Computed values

Crystal  Space group  Case  Theory  Remark  Result
β-Si3N4(0001) covered with NH2 (6.0 nm⁻²) and NH (6.0 nm⁻²)  -  band of the Si-N stretch of NH2 bonded to Si (2 modes per cell) at the reacting site before the step N-H* + SiMe3Cl → N-SiMe2Cl* + CH4, supercell cross-section 1.5 nm²  r²SCAN+rVV10  not checked against measurements  infrared intensity (per cell, field normal to the surface) 44 km/mol
amorphous Al2O3 on amorphous InGaZnO4  -  Zn atom (bonded to 3 O at 1.91 to 2.11 Å and 1 S at 2.27 Å; bonded to the added S; 1.7 Å into the amorphous InGaZnO4 from the interface) at an O vacancy with added S (charge 0; 2.6 Å into the amorphous InGaZnO4 from the interface) in a stack  PBEsol ΔSCF on HSE06 geometries  atoms' shifts narrowly missed their lab check; one small model of the interface  core-level Zn 2p binding-energy shift (relative to the mean line inside the amorphous InGaZnO4 without the defect) 0.35 eV; initial-state part of the Zn 2p shift (relative to the mean line inside the amorphous InGaZnO4 without the defect) 0.52 eV; final-state (screening) part of the Zn 2p shift (relative to the mean line inside the amorphous InGaZnO4 without the defect) -0.17 eV
In-Ga-Zn oxide (amorphous, 3:1:1 metal atomic ratio)  -  O atom (bonded to 1 In and 2 Ga; 3.45 Å from the defect) at an O vacancy (charge +2; the missing O was bonded to 2 In, 1 Ga and 1 Zn; nearest metals Zn at 2.3 Å, In at 2.5 Å, In at 2.7 Å, Ga at 2.9 Å and In at 3.1 Å)  r2SCAN  not checked against measurements; a learned potential made the glass; without the cell's charged background, about 0.2 eV higher per unit of positive charge; with the core hole its sign may differ  initial-state O 1s binding-energy shift (relative to its element's mean in the defect-free film) 0.26 eV; initial-state O 1s binding-energy shift (relative to the same atom without the defect) 0.24 eV
an extra Zn atom in amorphous Zn2SiO4  -  charge +2, mean over cells  HSE06 on r²SCAN geometries  not checked against measurements; a learned potential made the glass  barrier to migrate 10 Å from its lowest site 1.96 eV
gas-phase abstraction Co(Me-amd)2 + OH → Co(CH3NC(CH2)NCH3)(Me-amd) + H2O  -  Me-amd: N,N'-dimethylacetamidinate  ωB97X-D3(BJ)  -  O-H distance (new bond in the second product) 0.96 Å; O-H Mayer bond order (new bond in the second product) 1.00; Hirshfeld charge on the O in the second product -0.33 e
amorphous In-Ga oxide (In:Ga = 1:2)  -  In atom (neighbours O at 2.04, 2.07, 2.14, 2.18 and 2.38 Å; nearest metal Ga at 2.91 Å; 3.25 Å from the defect) at an O vacancy (charge +2; the missing O was bonded to 1 In and 2 Ga; nearest metals Ga at 2.1 Å, Ga at 2.4 Å, Ga at 2.8 Å, In at 3.2 Å and Ga at 3.4 Å)  LAK on r²SCAN geometries  such values missed their lab check, which had only other elements; a learned potential made the glass; includes a lasting rearrangement of the glass  quadrupole coupling C_Q of ¹¹⁵In 420 MHz; field-gradient asymmetry η 0.63
hexagonal WS2  P63/mmc, No. 194  2H polytype, pure shear stress on the (0001) plane in the [1-100] direction  r²SCAN+rVV10  -  shortest W-S distance (among the unstrained crystal's neighbours, at the highest stress) 2.4 Å; longest W-S distance (among the unstrained crystal's neighbours, at the highest stress) 2.41 Å
a single Sn adatom at a B step (with a triangular microfacet) of Ti(0001)  -  -  RPBE  the same calculation in r2SCAN+rVV10 missed its lab check on barriers; the adatom is metastable, as it's lower once it enters or rearranges the surface  hopping barrier on the upper terrace 0.108 eV; hopping barrier along the step's foot 0.112 eV; barrier for descending the step by a hop, from its upper edge 1.081 eV; Ehrlich-Schwoebel barrier by a hop (descent saddle less terrace saddle) 0.930 eV; barrier for descending the step by exchange, from its upper edge 0.131 eV; Ehrlich-Schwoebel barrier by exchange (descent saddle less terrace saddle) -0.020 eV
amorphous indium-zinc oxide (2:1 In:Zn)  -  In atom (bonded to 6 O; 3.73 Å from the defect) at an O vacancy holding one H (charge -1; as H on metal; the missing O was bonded to 3 In and 1 Zn; nearest metals In at 1.9 Å, In at 2.1 Å, In at 2.6 Å, Zn at 2.7 Å and In at 2.9 Å)  LAK on r²SCAN geometries  such values missed their lab check, which had only other elements; a learned potential made the glass; it may ionize in a larger cell; metals trap two of the electrons, and in HSE06 such forms are almost never as stable as charge +1  quadrupole coupling C_Q of ¹¹⁵In -227 MHz
3C-SiC  -  complex of a Si vacancy and N replacing C, 3C polytype, charge -1, spin 1, about C3v symmetry, nucleus: Si with 4 C at 1.88 to 1.89 Å, 4.66 Å from the atom with the most spin, mean of 6 alike  r²SCAN on HSE06 geometries  the isotropic part lacks core polarization  isotropic ²⁹Si hyperfine coupling a -1.96 MHz; axial ²⁹Si hyperfine coupling b (A∥ = a + 2b) -0.45 MHz
S_Ni defect 3.3 Å beneath the Ni/Si-terminated (010) surface of NiSi  -  indexed with b < a < c  BEEF-vdW on rescaled rev-vdW-DF2 geometries  the same calculation in rev-vdW-DF2 missed its lab check on pure metals  substitution energy (S taken from gaseous H2S minus H2, Ni returned to ferromagnetic solid Ni) 3.13 eV; segregation energy (from the like site 5.0 Å deep, negative if this site is favored) -0.21 eV
H in the Σ = 5 (210) symmetric tilt boundary of fcc Al, tilt axis [001]  -  interstitial, 1.12 solute atoms/nm²  PBEsol + Landauer transport  the same calculation in r2SCAN missed its lab check on pure metals' clean boundaries; may not be converged  specific resistance added to the clean boundary's 0.012 fΩ m²; specific resistance 0.398 fΩ m²; mean electron reflection probability 37.3 %; Landauer conductance per area 0.9369 ×10¹⁵ S/m²
Si-O bond breaking by F⁻ in the water-solvated Si(OSiH3)(CH3)2-OSiH3 cluster model of a low-dielectric-constant organosilicate  -  with 3 extra explicit water molecules and 1 M etchant, via an associative route  LC-ωPBE-D3(BJ)/SMD//B3LYP-D4  this method missed its lab check  Gibbs energy barrier at 25 °C (largest rise from the reactants or any minimum reached first) 93.9 kJ/mol; log10 of the Eyring rate per bond in s⁻¹ (25 °C, 1 mol/L of etchant) -3.7
the reaction SiH2Cl* → SiHCl* + H* on Sc/Si-terminated ScSi(010) (axes c < a < b)  -  -  harmonic transition-state theory on rev-vdW-DF2  this method missed its lab check on barriers; the barrier may be far too high, as the top wasn't joined to the reactant; no saddle, as the path falls straight to the products  log10 of the forward rate constant in s⁻¹ (200 °C) 8.2; log10 of the forward rate constant in s⁻¹ (300 °C) 8.9; log10 of the forward rate constant in s⁻¹ (400 °C) 9.4
near-interface H_i at the GaN(1-100)/SiO2 interface  -  host a-SiO2, depth from interface 1: 2.1 Å, bonded neighbors: 1 O at q = +1, 1 Ga at q = -1  r2SCAN  one site in one model; the H stays a proton, with its electrons on the stack's own atoms; its depth differs with its charge; the same calculation in HSE06 missed its lab check  effective correlation energy U (charge 0) -0.10 eV
orthorhombic Si2N2O  Cmc21, No. 36  (100) facet, sinoite structure, axes c < b < a, 17.8 Å slab, relaxed in the 1×1 cell, a cut that shares one atomic plane's atoms between the two sides, with O outermost on both sides, for the N atom 1.34 Å below the outermost atom  r2SCAN  may depend on the slab's thickness; the clean faces are a reconstruction, which may need heat to form; the slab may have begun to change phase, so it may depend on the thickness  outward displacement from the bulk site 0.02 Å; lateral displacement from the bulk site 0.55 Å; Bader charge -2.31 e; shortest N-Si distance 1.714 Å
Pb_i in amorphous Si3N4  -  q = 0, average of the lowest-energy sites of the cells  DD-PBE0 on r²SCAN geometries  not checked against measurements; a learned potential made the glass; the guest binds to a flaw of the glass in some cells  solution energy (against a free Pb atom) -1.07 eV
tetragonal (P42/nmc) phase of ZrO2 with cation-site Ta on 6.25% of cation sites and anion-site N on 3.12% of anion sites  -  fully relaxed Zr30Ta2O62N2 supercell, one special quasi-random structure  HSE06 on r²SCAN+rVV10 geometries  not checked against measurements  calculated band gap (counting any defect levels) 5.13 eV
amorphous indium-zinc oxide (1:2 In:Zn)  -  Zn atom (neighbours O at 1.92, 1.94 and 1.97 Å; nearest metal Zn at 2.75 Å; 1.89 Å from the defect) at an O vacancy with one H 2.7 Å away (charge 0; as H on metal; the missing O was bonded to 1 In and 3 Zn; the metals nearest to the vacant site are Zn at 1.8 Å, Zn at 1.9 Å, Zn at 1.9 Å, In at 2.6 Å and In at 2.9 Å)  HSE06 on r²SCAN geometries  not checked against measurements; a learned potential made the glass; it may ionize in a larger cell; the isotropic part lacks core polarization; this form is never the stable one in HSE06  isotropic ⁶⁷Zn hyperfine coupling 127 MHz; principal ⁶⁷Zn hyperfine value (smallest in size) 117 MHz; principal ⁶⁷Zn hyperfine value (middle in size) 119 MHz; principal ⁶⁷Zn hyperfine value (largest in size) 146 MHz
clean monoclinic ZrO2(-111) slab  -  C atom (in CH3Cl2Si; bonded to 3 H and Si) of reacted SiMeCl3 (split into CH3Cl2Si (on O and Zr) and Cl (on Zr)), areal coverage of 0.75 per square nanometer  HSE06 ΔSCF on r²SCAN+rVV10 geometries  not checked against measurements; other products may be lower  core-level C 1s binding-energy shift (relative to C bonded to 3 H and Si in gaseous SiMeCl3) -0.90 eV
H-decorated Ti_Si near the (001) Si–Si4O5N2 interface  -  distance from interface 1 into the Si: 3.1 Å  HISS  one site in one model; shallow levels aren't counted  stable charge with the Fermi level at the VBM of Si 0.00 e; stable charge with the Fermi level at the CBM of Si -1 e
rhombohedral Bi2Se3  -  Ti replacing Bi  r²SCAN+rVV10  -  Bader charge of the Ti atom (defect charge +1) 1.74 e
amorphous indium-gallium oxide (1:1 In:Ga)  -  O atom (bonded to 1 In and 2 Ga at 1.83 to 2.11 Å), quenched sample no. 5, free of defects  LAK on r²SCAN geometries  such values missed their lab check; a learned potential made the glass  quadrupole coupling C_Q of ¹⁷O 4.73 MHz
c-BN  -  N-on-B antisite, N↑ − N↓ equivalent to 1 μB at q = -1 and 0 μB at q = -2, higher-lying local minimum at q = -2  DD-r²SCAN  such values missed their lab check  vertical photoionization energy (electron release from charge -2) 1.61 eV; vertical emission energy if radiative (hole capture at charge -2) 5.07 eV
m-ZrO2(-111) fluorinated to 18.0 F per nm²  -  reaction Zr* + 4 F* + 3 CH3SH(g) → Zr vacancy + ZrF(SCH3)3(g) + 3 HF(g) at a top Zr atom (originally bonded to 6 F; already out on the surface, 6.4 Å from its lattice site), on a reconstructed surface, cell area 1.33 nm²  rev-vdW-DF2//r²SCAN+rVV10  r2SCAN+rVV10 missed its lab check on which materials etch; the surface has many rebuilt forms, and lower ones may exist; the surface is metastable, as it has a lower form  overall reaction energy per atom removed 4.71 eV
F atom transfer from adsorbed SiF2CH3 to the Si-terminated Mo5Si3(110) surface, leaving SiFCH3*  -  -  harmonic transition-state theory on RPBE//rev-vdW-DF2  -  log10 of the forward rate constant in s⁻¹ (200 °C) 8.3; log10 of the forward rate constant in s⁻¹ (300 °C) 9.0; log10 of the forward rate constant in s⁻¹ (400 °C) 9.6; log10 of the backward rate constant in s⁻¹ (300 °C, per site at unit coverages) 8.6
bilayer of GaSe-type GaInSe2 (Se-Ga-In-Se from the bottom) on ZrSe2 midway between AbC AccA and AbC BaaB stacking  -  atomic planes listed from the bottom, A/B/C for anions, layers strained to share one in-plane unit cell  HSE06-D3(BJ) on r²SCAN+rVV10 geometries  not checked against measurements  electrostatic potential step (vacuum above minus below) -276.1 mV
N-decorated O vacancy near the interface of amorphous La2O3 on amorphous SiO2  -  z = 0.5 Å into amorphous La2O3, with z = 0 at interface 1  HSE06  one site in one model; this method missed its lab check  transition level above valence band of amorphous La2O3 (+1/-1) 2.00 eV
(101) surface of α-cristobalite SiO2 with 4.9 Q³ silanols per nm²  -  reaction Zn-O-H* + ZnEt2 → Zn-O-ZnEt* + C2H6 (next cycle's ligand exchange; following O-H* + ZnMe2 → O-ZnMe* + CH4 and then O-ZnMe* + H2O → O-Zn(OH)* + CH4; the grafted Zn is bonded to one O and one OH of the surface), slab area 1.63 nm² per cell  r²SCAN+rVV10  the reference surface relaxed to a lower form  highest occupied level of the slab (after the step, with any gaseous product gone, relative to vacuum) -6.71 eV; lowest unoccupied level of the slab (after the step, with any gaseous product gone, relative to vacuum) -1.78 eV; change in the cell's outward dipole (after the step, with any gaseous product gone, from the surface before the step) -0.15 e Å
hydrogen interstitial (H_i) in the vicinity of the monolayer WSe2/a-Al2O3 interface  -  0.4 Å into the monolayer WSe2 from interface 2, bonded to 1 O at charge +1, bonded to 2 Al at charge -1, Fermi level at the VBM of monolayer WSe2, against H2 molecules  HSE06+D3(BJ)  one site in one model; not checked against measurements  formation energy (charge 0) 1.88 eV
cubic CoSi2  Fm-3m, No. 225  Sn on Si's site near Si on Co's site  r²SCAN + defect scattering theory  not checked against measurements  residual resistivity in the dilute limit 8.00 μΩ cm per at.%
bare anatase TiO2(101) slab  -  ordered monolayer of the phosphonic acid C6H6F9O3P (R-PO(OH)2 → RPO3H* + H*, R = 1H,1H,2H,2H-perfluorohexyl, H* on a surface anion), packing density 2.58 molecules/nm², 1 per supercell  rev-vdW-DF2  this kind of calculation missed its lab check  monolayer thickness (from the uncoated surface's top atom to the molecules', not counting H) 7.8 Å